DFT results

| Crystal | Symmetry | System | Theory | Remark | Result |
|---|---|---|---|---|---|
| tetragonal Ti2Ge (101) surface | P4/nmm | 9.7 Å slab | r2SCAN | - | mean distance to the nearest neighbour 2.589 Å; distance between the film's outermost nuclei 8.393 Å; shortest distance between two atoms 2.475 Å |
| monoclinic MgYAg6 | C2/m | Pb dopant on an Ag site (next to 8 Ag, 3 Mg and 1 Y), dopant: Pb, 16.7% | HSE06 | - | density of states within about 0.4 eV of the Fermi level 0.307 states/eV per atom |
| tetragonal CrZn4 | I4/m | - | HSE06 | - | magnetic moment 0.81 μB per atom |
| anti-ThCr2Si2-type Gd2BiO2 | - | F dopant on an O site, dopant: F, 10% | r2SCAN | - | density of states within about 0.4 eV of the Fermi level 0.140 states/eV per atom; spin polarisation near the Fermi level -4.30 %; net spin moment of the cell 69.97 μB; largest spin moment on one atom 6.914 μB |
| Ga2Se2Te | I41md | As substituting for Te, 1 in 6 | LDA | doubtful | theoretical widest gap near the Fermi level 0.920 eV |
| monoclinic MgZn2HgSe2Te2 | Pm | - | PBEsol | - | longitudinal speed of sound in a polycrystal 3.558 km/s; transverse speed of sound in a polycrystal 1.781 km/s; elastic Debye temperature 196.5 K |
| CrB-type ScSi | Cmcm | - | r2SCAN+SOC | - | density of states within about 0.4 eV of the Fermi level 0.487 states/eV per atom |
| monoclinic Ni5Pd3B4 | Cm | - | r2SCAN | - | density 8.640 g/cm³; mean distance to the nearest neighbour 2.056 Å; lattice constant a 7.930 Å; lattice constant b 6.315 Å; lattice constant c 6.186 Å; β of the conventional cell 125.5 ° |
| Co4PtNi4 | I4/mmm | (110) surface, 10.6 Å film | r2SCAN | doubtful: the run may have ended in a false, metastable or unconverged electronic or spin state | work function 4.79 eV |
| SrAu2Al2 | - | slab cut parallel to the (100) plane, with a thickness of about 9 Å, orientation given in the ordered crystal's own axes | HSE06 | - | theoretical band gap 0.00 eV |
| In3GaPAs3 | P1 | C substituting for As (next to 4 In), 1 in 12 | r2SCAN | - | substitution energy 3.04 eV |
| tetragonal CdHg4Se4Te (100) surface | I-4m2 | 8.8 Å slab | PBEsol | - | electron affinity 4.64 eV |
| monoclinic CoCu5Al4 (010) surface | C2/m | 7.9 Å slab | r2SCAN | doubtful | spin polarisation near the Fermi level -2.94 % |
| monoclinic PtNi6Zn2 | C2/m | - | MACE-MPA-0 (machine-learned potential) | - | lowest optical phonon at the zone centre (negative if imaginary) 86.33 cm⁻¹ |
| cubic Ti3In | Pm-3n | neutral Ti vacancy, 32-atom supercell, In-rich conditions | r2SCAN+SOC | - | formation energy 1.82 eV |
| rhombohedral Sc2SiSe (11-20) surface | R-3m | 3.8 Å slab | PBEsol | - | electron affinity 4.04 eV |